First-principles data

DFT (PBEsol) gives V lattice-matched in-plane to an Ru(0001) substrate (remark: the same calculation in r2SCAN+rVV10 missed its lab check on wetting; the program warned about an electronic state) a binding energy per atom of the first monolayer against free atoms (positive if bound) of 5.89 eV.
HSE06 hybrid DFT gives B on As's site in As2Se3 in C2/m (on the 4i site with 6 Se neighbours at a mean 2.69 Å) (remark: a charge may not be stable; this method missed its lab check) a transition level above valence band (0/-2) of 0.83 eV and a transition level below conduction band (0/-2) of 0.19 eV.